PET-MAD (a learned potential, unrelaxed) predicts that substitutional In on Si site 4 (1 Ti and 4 Si neighbors) in layer 3 of the a-Ti0.50Si0.50/Si interface (sample 7) has an impurity segregation energy from the bulk of -0.363 eV.
PET-MAD (a learned potential, unrelaxed) predicts that Sb substituting for Si in atomic plane 4 of the interface between amorphous Ti0.50(Si,Ge)0.50 and Si0.5Ge0.5 (site 1, coordinated by 1 Ge and 3 Si, sample 21) has an impurity segregation energy from the bulk of -0.0563 eV.
r2SCAN (VASP, unrelaxed) gives P for Si in the film (site 3, with 3 Ti, 1 Ge and 2 Si as neighbours) at a contact of amorphous Ti0.50(Si,Ge)0.50 on Si0.5Ge0.5, sample 17 an impurity segregation energy from the bulk of -0.816 eV and a shift in the Schottky barrier for electrons of -0.0671 eV.
HSE06 + SOC (our DFT code) gives B for Ge in the film (site 1, with 1 Ti and 4 Ge as neighbours) at a contact of amorphous Ti0.33(Si,Ge)0.67 on Si0.5Ge0.5, sample 2 an impurity segregation energy from the bulk of -0.0139 eV and a shift in the Schottky barrier for electrons of 0.120 eV.